Simulation summary

Crystal; System; Functional; Remark; Result
stack of SiO2 on Si(001) (model 3); interface no. 1; r²SCAN; "one small model of the interface; the same calculation in HSE06 missed its lab check"; "valence band offset (VBM of Si less that of amorphous SiO2) 2.85 eV; conduction band offset (CBM of amorphous SiO2 less that of Si) 2.76 eV"
amorphous InGaZnO4; "Zn atom (bonded to 4 O; 3.34 Å from the defect) at interstitial H (charge -1; as a hydroxyl; nearest metals Ga at 2.4 Å, Zn at 2.6 Å, In at 2.8 Å, Ga at 3.1 Å and Zn at 3.3 Å)"; r²SCAN; "not checked against measurements; a learned potential made the glass; metals trap two of the electrons, and in HSE06 such forms are almost never as stable as charge +1; includes a lasting rearrangement of the glass; without the cell's charged background, about 0.2 eV higher per unit of positive charge; with the core hole its sign may differ"; "initial-state Zn 1s binding-energy shift (relative to its element's mean in the defect-free film) 0.32 eV; initial-state Zn 1s binding-energy shift (relative to the same atom without the defect) 0.00 eV"
the gas-phase dissociation SiHFBr2⁺ → SiFBr2 + H⁺; -; ωB97M-V//ωB97X-D3(BJ); not checked against measurements; dissociation energy at 0 K 6.78 eV
gaseous CoH(CO)4; name: tetracarbonylhydridocobalt; PBE0-D3(BJ)//ωB97X-D3(BJ); "not checked against measurements; the double hybrid and the other functionals disagree"; "vertical ionization energy 8.71 eV; adiabatic ionization energy 7.99 eV; adiabatic electron affinity (the anion is rearranged) 0.73 eV"
amorphous indium gallium oxide with an atomic In:Ga ratio of 2:1; O atom (neighbours In at 2.12 Å (which has 6 O), In at 2.16 Å (5 O), In at 2.20 Å (7 O), In at 2.27 Å (6 O)), pristine structure from quench run 2; r²SCAN; "not checked against measurements; a learned potential made the glass"; initial-state O 1s binding-energy shift (relative to its element's mean in the defect-free film) -0.58 eV
clean C54-TiSi2(001) surface; "reaction SiMe3(NMe2) → C5H14NSi* + H* (by C-H scission; SiMe3(NMe2) = (dimethylamino)trimethylsilane), 1.57 nm² supercell, gas pressure 10 Pa"; transition-state theory on rev-vdW-DF2//r2SCAN+rVV10; "this method missed its lab check on sticking probabilities; the slab has a lower form"; log10 of the reaction probability per collision (250 °C) -3.9
CF4 on Si(110) terminated by one H atom per surface Si atom; molecular adsorption, coverage 0.80 nm⁻²; RPBE-D3//r2SCAN+rVV10; not checked against measurements; adsorption energy (negative if bound) -0.09 eV
am-Ga2O3; "O atom (bonded to 3 Ga; 3.70 Å from the defect) at interstitial H (charge +1; as a hydroxyl; nearest metals Ga at 2.4 Å, Ga at 2.5 Å, Ga at 2.8 Å, Ga at 3.3 Å and Ga at 3.3 Å)"; r²SCAN; "such values missed their lab check; a learned potential made the glass; includes a lasting rearrangement of the glass"; "quadrupole coupling C_Q of ¹⁷O 5.04 MHz; field-gradient asymmetry η 0.50"
gas-phase reaction BHI2 → BHI + I; -; a collision-limit estimate on CCSD(T)//PBE0-D3(BJ); not checked against measurements; "log10 of an upper bound on the high-pressure rate constant in s⁻¹ (200 °C) -21.1; log10 of an upper bound on the high-pressure rate constant in s⁻¹ (300 °C) -14.5; log10 of an upper bound on the high-pressure rate constant in s⁻¹ (400 °C) -9.9"
hexagonal AlN (layered, sheets fixed flat) with an average Sc cation-site occupancy of 41.7% and the dopants limited to every second layer perpendicular to c; Al28Sc20N48 supercell, zero stress; HSE06 on r2SCAN+rVV10 geometries; this method missed its lab check; calculated band gap (counting any defect levels) 3.22 eV
germanium-doped wurtzite Al0.75Sc0.25N (12.5% of the cation sites) with 4.17% compensating cation vacancies; no applied stress, one SQS realization with cell contents Al28Sc12Ge6N48, uniformly poled (one domain); r2SCAN+rVV10; not checked against measurements; "piezoelectric constant e33 2.14 C/m²; piezoelectric constant e31 -0.48 C/m²; piezoelectric constant e15 -0.27 C/m²; piezoelectric constant e31,f of a clamped film -1.44 C/m²"
aluminum arsenide (AlAs); Zn_i defect, 1×10²⁰ cm⁻³ of defects in the +2 charge state, neglecting phonon-carrier scattering; r2SCAN + T-matrix and Boltzmann transport; "this method missed its lab check on dopants that give free carriers; the defect's scattering is probably a little low"; "mean phonon-defect scattering rate from the force-constant change alone (0.5 THz) 0.0018 ns⁻¹; mean phonon-defect scattering rate from the force-constant change alone (1 THz) 0.042 ns⁻¹; mean phonon-defect scattering rate from the force-constant change alone (1.5 THz) 0.42 ns⁻¹; mean phonon-defect scattering rate from the force-constant change alone (2 THz) 4.8 ns⁻¹; mean phonon-defect scattering rate from the force-constant change alone (3 THz) 52 ns⁻¹; mean phonon-defect scattering rate from the force-constant change alone (4 THz) 54 ns⁻¹"